Calculations on Na2O [P42/mnm] with DFT (PBEsol) yield a formation energy from the elements of -1.19 eV atom⁻¹. Experimentally, Na2O (Fm-3m) has a formation enthalpy of -414.22 kJ/mol (298.15 K).
Calculations on ZnLiNO4 [I-4] with RPA@r2SCAN yield a formation energy from the elements of -0.95 eV atom⁻¹.
Calculations on ordered Ag2Si0.5Ge0.5S3 [Cm] with MACE-MPA-0 (machine-learned potential) yield a formation energy from the elements of -0.27 eV atom⁻¹.
Calculations on Fr2BiP2 [Fmmm] with HSE06 hybrid DFT yield a formation energy from the elements of -0.31 eV atom⁻¹.
Calculations on Cu2YMg [Fm-3m] with DFT (PBEsol) yield a formation energy from the elements of -0.18 eV atom⁻¹.
Calculations on Hf3VC4 [Pm-3m] with r2SCAN meta-GGA yield a formation energy from the elements of -0.87 eV atom⁻¹.
Calculations on AlTiSr2O6 [Fm-3m] with rSCAN (remark: doubtful: it includes the strain energy of another functional's geometry) yield a formation energy from the elements of -3.22 eV atom⁻¹.
With HSE06 hybrid DFT, we obtain for HgPtS2 [P3m1] (remark: doubtful: it relaxed to a cell whose proportions differ from the given one's by over 8%) a formation energy from the elements of -0.33 eV atom⁻¹.
Calculations on Ti3NbGa2N2 [P3m1] with DFT-LDA (remark: doubtful: it includes the strain energy of another functional's geometry) yield a formation energy from the elements of -1.33 eV atom⁻¹.
Calculations on Ti5Rh4Co [P4/mmm] with r2SCAN+rVV10 yield a formation energy from the elements of -0.67 eV atom⁻¹.
Calculations on Y2LaCu [P4mm] with HSE06 hybrid DFT yield a formation energy from the elements of -0.06 eV atom⁻¹.
Calculations on CdK2SiO4 [I-4] with DFT (PBEsol) yield a formation energy from the elements of -2.05 eV atom⁻¹.
With r2SCAN meta-GGA, we obtain for Ta2V2CN [Pm] a formation energy from the elements of -0.79 eV atom⁻¹.
Calculations on GaLaOSe2 [Aem2] with r2SCAN meta-GGA yield a formation energy from the elements of -2.04 eV atom⁻¹.
With HSE06 hybrid DFT, we obtain for AlPd3Pt4 [I4/mmm] a formation energy from the elements of -0.45 eV atom⁻¹.
Calculations on Y2AlSi3 [Imm2] with PBEsol+SOC (remark: doubtful: it includes the strain energy of another functional's geometry) yield a formation energy from the elements of -0.63 eV atom⁻¹.
Calculations on CuWTaTi [F-43m] with HSE06 hybrid DFT yield a formation energy from the elements of 0.10 eV atom⁻¹.
With r2SCAN meta-GGA, we obtain for CaLi2I4 [Cmmm] a formation energy from the elements of -1.71 eV atom⁻¹.
Calculations on ordered In0.5Ga0.25Al0.25Sb0.75P0.25 [P1] with r2SCAN meta-GGA yield a formation energy from the elements of -0.28 eV atom⁻¹.
With SCAN+rVV10, we obtain for MgSn2S3 [Immm] a formation energy from the elements of -0.80 eV atom⁻¹.
With optB88-vdW, we obtain for AlPt5Si [P4/mmm] a formation energy from the elements of -0.63 eV atom⁻¹.
Calculations on Cu4ZrLi [F-43m] with r2SCAN+rVV10 yield a formation energy from the elements of -0.09 eV atom⁻¹.
Calculations on TaW2CN2 [Cm] with optB86b-vdW (remark: doubtful: it includes the strain energy of another functional's geometry) yield a formation energy from the elements of -0.67 eV atom⁻¹.
Calculations on Li2BaP2 [I4/mmm] with HSE06 hybrid DFT yield a formation energy from the elements of -0.95 eV atom⁻¹.